Computed values

According to hybrid DFT (HSE06), double perovskite Sr2InNbO6 [P21/c, no. 14] has an electronic permittivity of 4.10.